Computed values

delafossite CuAlO2 in R-3m was studied in HSE03, where its calculated energy gap equals 3.21 eV.
Within r2SCAN0, Ge5Si in #156 (uniaxial strain ε = +0.8% along [0001]) (remark: doubtful: the run may have ended in a false, metastable or unconverged electronic or spin state) is found to have a calculated energy gap of 1.74 eV.